Calculations on Al-site Pb (PbAl) (site 4 of 5) in GaAl5As6 (Cm) (doped with 6.67% lead) with HSE06+D3(BJ) (remark: doubtful: the step to a band edge, which was taken from another method's bands, may not hold here) yield a calculated largest gap near EF of 0.624 eV and a calculated energy of the lowest unoccupied state relative to the highest occupied state of 0.075 eV.
With HSE06@PBE, we obtain for the (1 1 0) facet of Rb3BrI2 (P4/mmm) (film thickness 6.0 Å) a calculated lowest direct bandgap of 4.334 eV.
With PBE+D3(BJ), we obtain for a sheet of Janus SnSSe (P3m1) (3 layers) (remark: doubtful) an electron affinity of 5.02 eV.
Calculations on Bi3InS3Se3 (Cm) with PBE+D3(BJ) yield a unit cell dimension a of 6.980 angstrom, a lattice parameter b of 4.038 angstrom and a lattice parameter c of 18.59 angstrom.
Experiment gives CsI (Pm-3m) an ionisation energy of 6.45 eV (photoelectric threshold). With DFT (LDA), we obtain for the (110) surface of CsCl-type CsI (Pm-3m) (12.7 Å film) an ionization potential of 5.13 eV.
Calculations on the (001) surface of β-MoB (Cmcm) (6.1 Å film) with DFT-PBE yield an electronic DOS in a window of about ±0.2 eV centered on the Fermi energy of 0.667 states/eV per atom.
With MACE-MPA-0 (machine-learned potential), we obtain for Sn3Ge4Si2C (Cm) an E_f of 0.26 eV/atom.
Calculations on the (1 0 0) facet of YAgTe2 (P-421m) (film thickness 6.9 Å) with HSE06@PBE yield a calculated E_gap of 2.08 eV.